Computed values

1. PdAu2Sn2Sb2 [C2/m], (110) surface, 11.9 Å film: r2SCAN+SOC density of electronic states g(E) within roughly 0.2 eV on either side of the Fermi level 0.355 states/eV per atom
2. Ti2Rh [I4/mmm], (110) surface, 6.4 Å film: r2SCAN density of electronic states g(E) within roughly 0.2 eV on either side of the Fermi level 1.215 states/eV per atom